1. O3-NaCoO2 in R-3m, (11-20) surface, 4.3 Å film: HSE06 (remark: doubtful) ionization potential 5.66 eV
2. InHBr in C2/m, (001) surface, 4.5 Å film: HSE03 ionization potential 5.85 eV
3. rhombohedral S1 Sb2 Se2 in R-3m, 2D sheet, 1 layer: r2SCAN+D4 ionization potential 5.57 eV
4. monoclinic S4 Se6 Sn3 Ti2 in Cm, 2D sheet, 1 layer: r2SCAN-L (remark: doubtful) ionization potential 5.97 eV
5. (100)-oriented orthorhombic Cd2 Hg1 Te3 surface in Pmn2_1, 9.2 Å film: PBEsol ionization potential 5.14 eV
6. Rb2UO4 in I4/mmm, (100) surface, 4.3 Å film: PBEsol ionization potential 3.87 eV
7. TiSn3S8 in P2/m, sheet, 1 layer: LDA ionization potential 6.54 eV
8. (010)-oriented orthorhombic AgInSe2 surface, 12.8 Å film: HSE06 ionization potential 6.13 eV
9. InBiTe2 in R3m, (11-20) surface, 11.0 Å film: r2SCAN+SOC ionization potential 4.49 eV
10. YMoN3 in C2/c, (001) surface, 8.6 Å film: PBEsol ionization potential 5.74 eV
11. (010)-oriented orthorhombic Be1 Cd2 Se1 Te2 surface in Imm2, 8.5 Å film: r2SCAN ionization potential 5.26 eV
12. (100)-oriented monoclinic Cu2 Hf1 S3 surface in P2_1/m, 12.1 Å film: HSE06 ionization potential 5.52 eV
13. TaNbO5 in P21/m, (010) surface, 9.6 Å film: r2SCAN ionization potential 6.45 eV
14. (010)-oriented monoclinic F7 Sr1 Ta1 surface in P2_1/m, 14.4 Å film: PBEsol ionization potential 9.18 eV
15. (110)-oriented triclinic As2 Ba1 Se6 Te2 surface in P-1, 8.6 Å film: HSEsol ionization potential 5.35 eV
16. (100)-oriented tetragonal Cd1 O1 surface in I4/m, 9.0 Å film: r2SCAN ionization potential 5.14 eV
17. ordered PtS0.5Se1.5, neutral platinum-on-selenium antisite defect (Pt_Se) (site 1 of 2) in a sheet, 24-atom cell: HISS (remark: doubtful) ionization potential 6.57 eV
18. SrCa2O3 in P-3m1, (10-10) surface, 9.0 Å film: HSE06 ionization potential 3.51 eV
19. (110)-oriented orthorhombic Lu1 S3 Y1 surface in Cmcm, 10.7 Å film: mBEEF ionization potential 5.74 eV
20. orthorhombic H3 Na1 O2 in Pbca, 2D sheet, 1 layer: r2SCAN+D3(BJ)-ATM ionization potential 5.97 eV
21. monoclinic F6 In1 Rh1 in C2/m, 2D sheet, 3 layers: r2SCAN-L ionization potential 7.25 eV
22. (010)-oriented monoclinic As1 Ga3 In1 N3 surface in Cm, 3.5 Å film: PBEsol ionization potential 5.46 eV
23. (10-10)-oriented trigonal Pb2 S3 Se3 Sn4 surface in P-3m1, 10.8 Å film: r2SCAN+rVV10 ionization potential 4.71 eV
24. (010)-oriented monoclinic Bi1 P1 Sr2 Zn1 surface in P2_1/m, 6.7 Å film: PBEsol+D3(BJ) ionization potential 3.87 eV